GGA-PBEsol predicts that cubic ceric oxide (ε<sub>biax</sub> = -2.4% in the (001) plane) has a ρ<sub>calc</sub> of 7.484 g/cm3, a nearest-neighbor distance averaged over all atoms of 2.316 Å, a distance from oxygen to the closest atom in its first coordination shell of 2.316 Å, a maximum first-shell bond length around oxygen of 2.316 Å and an ε<sub>zz</sub> (z normal to the (001) plane) of 1.576 %. Experimentally, unstrained CeO2 (cubic, Fm-3m) has a density of 7.3 g/cm³.
PET-OMAD-S (machine-learned potential) predicts that Cd3ZnTe4 [P-4m2] has a V/N of 32.6 Å³ per atom.